## Co2O(PO4) in I41/amd, (001) surface
r²SCAN results
r²SCAN adsorption energy of H2O: -0.95 eV
r²SCAN adsorption energy of NH3: -1.29 eV
E_ads(H2O) − E_ads(NH3) (r2SCAN): 0.34 eV

## AgZnAl in P-3m1, (10-11) surface
r²SCAN results
workfunction: 4.30 eV

## PdMo13S26 in R3, neutral S vacancy (VS), S-rich conditions
r2SCAN+rVV10 results
formation energy E_f: 1.57 eV

## Li12Ag36Po5Te2 in P-3
r²SCAN results
density: 7.60 g/cm3
E_compound − E_competing phases: 27 meV atom⁻¹
cohesive energy of the solid: 2.83 eV per atom
total DOS at the Fermi energy: 0.18 per eV per atom

## Fe5Al6 in Immm
r²SCAN results
modulus of rigidity: 79 GPa
elastic modulus: 198 GPa

## CuNb7S16 in P2/c, (0 0 1) surface
r2SCAN+rVV10 results
γ_surf: 0.22 J/m^2

## Ba23HgSb8(BO3)8 in P3m1, (0001) surface
r²SCAN results
γ_surf: 0.61 J/m^2

## Al4O3(AsO4)2 in P-1, neutral O vacancy (VO), O-rich conditions
r²SCAN results
formation energy E_f: 2.45 eV